DFT results

U3O8 (Cmcm) / MACE-MPA-0 (machine-learned potential) / energy relative to the Cmmm structure: 4.60 meV/atom
rhombohedral ZnNi5 (No. 155) / HSE (remark: doubtful: it includes the strain energy of another functional's geometry) / energy relative to the Cmmm structure: 73.50 meV/atom
tetragonal La4PTe3 (No. 139) / HSE12s (remark: doubtful: it includes the strain energy of another functional's geometry) / energy relative to the Cmmm structure: 44.25 meV/atom
Ti3Mo5 (Pbam) / OFR2 (remark: doubtful: it includes the strain energy of another functional's geometry) / energy relative to the Cmmm structure: 40.10 meV/atom